First-principles data

Task: estimate the r²SCAN result for ordered Mg0.875Zn0.125SbF5 in P1, #1.
Answer: net spin moment 0.0 Bohr magnetons per atom

Q: What does r2SCAN+rVV10 give for Ca3TeO6 (calcium orthotellurate) in R-3, #148?
A: The electron effective mass for density of states calculations is 0.60 m0, the DOS effective mass md* for holes is 8.93 m0, the minimum energy separation to the next conduction band for states near the CBM is 0.84 eV, the minimum directional electron effective mass is 0.54 m0, the electron effective mass in the heaviest direction is 0.81 m0 and the energy of the lowest opposite-spin conduction state above the conduction band minimum is 0.00 eV.

Task: estimate the r²SCAN result for NiFe2 in Cmcm, #63.
Answer: ΔEf 0.0 eV atom⁻¹

Task: estimate the r²SCAN result for the Ta3YO9(10-2) surface in P21/m, #11.
Answer: ionization potential (IP) 7.2 eV

Task: estimate the PET-MAD scaled to r2SCAN, in a cluster expansion on structures that the potential relaxed and DFT didn't result for Al2CaGe2 in P-3m1, #164 (pair: Al Ge) (remark: or higher).
Answer: order–disorder Tc (MLIP cluster expansion, rescaled to DFT) 4000 K and complete disordering temperature (MLIP-based cluster expansion, scaled to DFT) 4000 K

Q: What does r2SCAN+U give for WLuO4 in P2/c, #13?
A: The weight fraction released as O2 in the first step is 3.8 %.

Task: estimate the HSE result for Pb2MgTeO6 in Fm-3m.
Answer: HSE06 minimum same-k energy spacing from the lowest conduction band to the next near the conduction band minimum (up to 5 eV) 1.11 eV

Task: estimate the r2SCAN, against HSE06's band edges result for Zn_i in β-tantalum oxynitride.
Answer: donor ionization energy 0.24 eV and distance of the deepest charge transition level from the closer band edge 0.25 eV

Task: estimate the a hydrogen-like model (on r2SCAN's band mass) result for Ge_i in bixbyite indium(III) oxide (remark: a hydrogen-like estimate).
Answer: donor ionization energy 0.03 eV

Q: What does r²SCAN give for the Heusler AlHfNi2(331) surface in Fm-3m, #225 (spin-unpolarized)?
A: The work function is 4.3 eV.

Q: What does r2SCAN, by a search for non-collinear orders give for Mn2Er2O7 in Fd-3m, #227 (remark: 4f moments left out)?
A: The net magnetic moment (non-collinear calculation) is 6.00 μB per formula unit.

Q: What does r²SCAN give for L12 AuPd3?
A: The volumetric mass density is 13.76 g/cm^3, the formation energy ΔEcp relative to the most competing phases is 0 meV/atom, the E_coh is 3.99 eV atom⁻¹ and the density of states at the Fermi level is 1.03 per eV per atom.

Task: estimate the r²SCAN result for the Pt4Lu3(11-20) surface in R-3, #148.
Answer: work function 4.2 eV

Q: What does r2SCAN, from the Fermi surface give for B19 MoRh in Pmma?
A: The ⟨ωp⟩ is 6.96 eV.

Task: estimate the r2SCAN+U+rVV10 result for NiAl2S4 in P-3m1.
Answer: rigidity modulus 26 GPa and modulus of elasticity in tension 65 GPa

Q: What does r2SCAN, Reuss's bound at 300 K give for VSe (vanadium monoselenide) in P63/mmc, #194?
A: The bulk modulus in the Reuss approximation at T = 300 K from the r2SCAN meta-GGA is 80.3 GPa.

Task: estimate the r2SCANh result for Sn16PbMg15P32 in I-4, #82.
Answer: net spin moment 0.0 Bohr magnetons per atom

Q: What does r2SCAN+rVV10 give for a (011) slab of Zn3(AsO4)2 (zinc arsenate) in P21/c, #14?
A: The surface energy per unit area is 0.6 J m⁻².

Q: What does r2SCAN+rVV10 give for the AlAsSe3(010) surface in Cmc21, #36?
A: The electron affinity Eea calculated with a semilocal XC functional is 4.37 eV and the semilocal ionization energy is 5.53 eV.

Q: What does r²SCAN give for the (201) surface of Zr8N5 in C2/m?
A: The surface energy per unit area is 2.2 J m⁻².

Task: estimate the r²SCAN result for Hf2SiC in P63/mmc, #194.
Answer: net spin moment 0.0 Bohr magnetons per atom

Q: What does r²SCAN give for CeCa2O4 in Pbam, #55?
A: The volumetric mass density is 4.66 g/cm^3, the formation energy ΔEcp relative to the most competing phases is 39 meV/atom and the E_coh is 6.18 eV atom⁻¹.

Q: What does HSE give for BiGd3O3 in C2/m, #12?
A: The computed E_gap is 0.8 eV.

Q: What does r²SCAN give for the Al15Y16SiO48(1-11) surface in P-1, #2?
A: The surface energy per unit area is 1.5 J m⁻².